Simulation summary

We ran ωB97X on a neutral tellurium monovacancy (site 2 of 5) in monoclinic ordered Cd0.2Hg0.6Zn0.2Te in Cm (30-atom cell) and found that its theoretical max. energy gap near E_F is 4.622 eV and its theoretical HOMO-LUMO energy gap ΔE_HL is 4.622 eV.